Computed values

compound  symmetry  functional  result
Pt2InSb  P-6m2  r²SCAN  formation energy -0.6 eV atom⁻¹
Ag3BiSe4  C2/m, #12  r2SCANh  calculated VBM–CBM gap 0.0 eV
InSbSe3  Cmc21, #36  G0W0 from r2SCAN (with r2SCAN's spin-orbit coupling added)  calculated G0W0+SOC direct band gap 1.62 eV; calculated energy of the minimum direct gap above Eg in G₀W₀ with SO coupling 0.26 eV
Ga15IrSe40  P1, #1  HSE  calculated VBM–CBM gap 1.9 eV